Q: What does r2SCAN, from the optical spectrum give for Tb₃PSe₂ (Immm)?
A: The free-carrier plasma frequency ω_p is 4.92 eV.

Task: estimate the r2SCAN, from the optical spectrum result for K₁₂WO₆ (P3̄).
Answer: free-carrier plasma frequency ω_p 2.49 eV

Task: estimate the r2SCAN, from the optical spectrum result for La₄Nb₄W₅O₂₇ (P4/mmm) (wavelength: 633, thickness: 10).
Answer: free-carrier plasma frequency ω_p 3.25 eV

Q: What does r2SCAN, from the optical spectrum give for LiCaO (P42/mmc)?
A: The free-carrier plasma frequency ω_p is 2.16 eV.

Task: estimate the r2SCAN, from the optical spectrum result for Y₄NbN₅ (C2/m).
Answer: free-carrier plasma frequency ω_p 3.98 eV

Task: estimate the r2SCAN, from the optical spectrum result for Ti₃O₂N₂ (Cmmm).
Answer: free-carrier plasma frequency ω_p 4.46 eV

Q: What does r2SCAN+rVV10, from the optical spectrum give for K₃C₄S (R3̄m)?
A: The free-carrier plasma frequency ω_p is 2.35 eV.

Q: What does PBEsol, from the optical spectrum give for Ba₂Pd (P4₂/mnm) (wavelength: 633, thickness: 10)?
A: The free-carrier plasma frequency ω_p is 1.90 eV.

Task: estimate the PBEsol, from the optical spectrum result for Mg₄Ti₂O₃N₃ (P3̄m1) (wavelength: 555, thickness: 200).
Answer: free-carrier plasma frequency ω_p 2.70 eV

Task: estimate the r2SCAN, from the optical spectrum result for Pd₂PtCdIn₂ (Pmc2₁).
Answer: free-carrier plasma frequency ω_p 6.75 eV

Q: What does r2SCAN, from the optical spectrum give for Zr₈S (P6₃/mcm)?
A: The free-carrier plasma frequency ω_p is 1.74 eV.

Task: estimate the r2SCAN, from the optical spectrum result for Sr₈MnGe (P4/nmm) (wavelength: 555, thickness: 10).
Answer: free-carrier plasma frequency ω_p 1.29 eV

Task: estimate the r2SCAN+rVV10, from the optical spectrum result for CoNi2Pt2 (C2/m).
Answer: free-carrier plasma frequency ω_p 5.62 eV

Q: What does r2SCAN, from the optical spectrum give for WSi (P6̄m2)?
A: The free-carrier plasma frequency ω_p is 3.92 eV.

Q: What does r2SCAN, from the optical spectrum give for Ca₇ZrIrZn (P4/nmm)?
A: The free-carrier plasma frequency ω_p is 2.81 eV.

Q: What does r2SCAN, from the optical spectrum give for ZrTa₃S₈ (Pmma)?
A: The free-carrier plasma frequency ω_p is 1.28 eV.